Na2ZnInF8 (#10); r2SCAN shifted to the HSE06 gap; calculated absorption edge offset above E_g: 0.04 eV; direct absorption onset at α = 10 μm⁻¹: 2.08 eV; absorption coefficient at 589 nm from direct transitions: 12 per μm; ideal solar cell efficiency for a 0.5 μm thick absorber with direct absorption only: 23.3 %
Mn3Ti3Sn2O16 (Cm); r2SCAN+U; band-gap shift per unit pressure: 33.4 meV/GPa; calculated dE_g/d ln V: -4.52 eV; calculated slope of the minimum direct gap vs. ln(V/V_0): -4.94 eV; fractional change in magnetic moment per fractional change in volume: 0.41; bulk modulus of elasticity: 136 GPa